Calculated properties

compound; space group; case; theory; remark; result
InAlBP3; Pmn21; -; PET-OMat-S (machine-learned potential); -; lowest optical phonon at the zone centre (negative if imaginary) 63.16 cm⁻¹
BeP2; C2/c; Li substituting for P (site 4 of 5), 1 in 32; DFT (LDA); doubtful: it includes the strain energy of another functional's geometry; substitution energy 1.90 eV
AlSbSe4; C2/m; neutral Sb-on-Se antisite (next to 1 Al and 2 Sb), 36-atom cell, from the pure elements; HSE06+D3(BJ); doubtful: it includes the strain energy of another functional's geometry; formation energy -1.30 eV
La2Mn2CGe2; C2/m; -; MACE-MPA-0 (machine-learned potential); -; volume 19.1 Å³ per atom
MgBi2Te4; R-3m; neutral Vac_Bi, supercell of 28 atoms; HSE06+D3(BJ); doubtful: the moment doesn't fit the electron count, so bands are partly filled on this k-mesh; "calculated widest gap near the Fermi level 1.028 eV; calculated gap between filled and empty levels 0.000 eV; net spin moment of the cell 2.5 μB; largest spin moment on one atom 0.472 μB"
FeV2O4; Fd-3m; Cd substituting for V, 1 in 8; DFT (PBEsol); -; "density of states within about 0.4 eV of the Fermi level 0.692 states/eV per atom; spin polarisation near the Fermi level -91.22 %; net spin moment of the cell 3 μB; largest spin moment on one atom 3.198 μB"
(100) SrTiNiAs2 surface; I-4m2; film thickness 3.9 Å; PBEsol+DMFT; -; "largest lasting moment of a d shell in the paramagnet 0.274 μB; largest instantaneous moment of a d shell 1.609 μB"
Rb3KZn2Ge2; Pm; neutral H_i, supercell of 32 atoms; DD-r2SCANH; -; "calculated widest gap near the Fermi level 0.559 eV; largest spin moment on one atom 0.028 μB"
La2Zn4SnGe3; P-4m2; neutral Vac_La, supercell of 30 atoms; DFT (PBEsol); -; density of states within about 0.4 eV of the Fermi level 0.274 states/eV per atom
Sr6Pt2Pd; P-31m; -; DFT (PBEsol); -; formation energy -0.51 eV per atom
(11-20) BaSrMgPd surface; R3m; film thickness 11.4 Å; TASK; -; work function 2.31 eV
Cu2SeS; P21; -; hybrid DFT (HSE06); -; density of states within about 0.4 eV of the Fermi level 0.064 states/eV per atom